DFT results

## OCHCHCO/Co(0001) adsorption system
optB88-vdW//rev-vdW-DF2 results
remark: the same calculation in rev-vdW-DF2 missed its lab check on binding energies
harmonic free energy of adsorption at 10 Pa (200 °C): -0.56 eV
harmonic free energy of adsorption at 10 Pa (300 °C): -0.25 eV
harmonic free energy of adsorption at 10 Pa (400 °C): 0.04 eV

## AlH2(Me-amd) on IrAl(110) terminated by both Al and Ir, Me-amd: N,N'-dimethylacetamidinate
optB88-vdW//rev-vdW-DF2 results
remark: the same calculation in rev-vdW-DF2 missed its lab check on binding energies; a bond is so stretched that an adsorbate may be little more than its pieces
harmonic free energy of adsorption at 10 Pa (200 °C): -2.38 eV
harmonic free energy of adsorption at 10 Pa (300 °C): -2.11 eV
harmonic free energy of adsorption at 10 Pa (400 °C): -1.84 eV

## CpH on Pt(111)
r²SCAN+rVV10//rev-vdW-DF2 results
remark: the same calculation in rev-vdW-DF2 missed its lab check on binding energies
harmonic free energy of adsorption at 10 Pa (200 °C): -1.38 eV
harmonic free energy of adsorption at 10 Pa (300 °C): -1.09 eV
harmonic free energy of adsorption at 10 Pa (400 °C): -0.80 eV

## CH2CHC(O)CHCHCCH/Mo(110) adsorption system
r²SCAN+rVV10//rev-vdW-DF2 results
remark: the same calculation in rev-vdW-DF2 missed its lab check on binding energies
harmonic free energy of adsorption at 10 Pa (200 °C): -6.36 eV
harmonic free energy of adsorption at 10 Pa (300 °C): -6.00 eV
harmonic free energy of adsorption at 10 Pa (400 °C): -5.65 eV

## SiCl3I on Si-terminated tetragonal WSi2(112)
r²SCAN+rVV10//rev-vdW-DF2 results
remark: the same calculation in rev-vdW-DF2 missed its lab check on binding energies
harmonic free energy of adsorption at 10 Pa (200 °C): 0.74 eV
harmonic free energy of adsorption at 10 Pa (300 °C): 0.99 eV
harmonic free energy of adsorption at 10 Pa (400 °C): 1.24 eV

## HCOOH adsorbed on Rh(111)
optB88-vdW//rev-vdW-DF2 results
remark: the same calculation in rev-vdW-DF2 missed its lab check on binding energies; some starts fell apart, so it may be short-lived
harmonic free energy of adsorption at 10 Pa (200 °C): 0.42 eV
harmonic free energy of adsorption at 10 Pa (300 °C): 0.67 eV
harmonic free energy of adsorption at 10 Pa (400 °C): 0.91 eV

## AlCl/Ru(0001) adsorption system
optB88-vdW//rev-vdW-DF2 results
remark: the same calculation in rev-vdW-DF2 missed its lab check on binding energies
harmonic free energy of adsorption at 10 Pa (200 °C): -1.84 eV
harmonic free energy of adsorption at 10 Pa (300 °C): -1.61 eV
harmonic free energy of adsorption at 10 Pa (400 °C): -1.39 eV

## AlCp adsorbed on Al-terminated RuAl(100)
r²SCAN+rVV10//rev-vdW-DF2 results
remark: the same calculation in rev-vdW-DF2 missed its lab check on binding energies
harmonic free energy of adsorption at 10 Pa (200 °C): 0.18 eV
harmonic free energy of adsorption at 10 Pa (300 °C): 0.40 eV
harmonic free energy of adsorption at 10 Pa (400 °C): 0.63 eV